DFT results

| formula | space group | system | method | ionization potential [eV] |
|---|---|---|---|---|
| LaGa3O6 | C2/c | (110) surface | r2SCAN meta-GGA | 7.28 |
| Ga₂O₂NCl₅ | P1̄, triclinic | (010)-oriented surface | r2SCAN+rVV10 | 7.89 |
| cadmium zirconium nitride CdZr₄N₆ | C2/m, monoclinic | (101̄)-oriented surface | DFT (PBEsol) | 4.44 |
| AcHO | R3̄m, rhombohedral | (0001)-oriented surface | r2SCAN meta-GGA | 5.49 |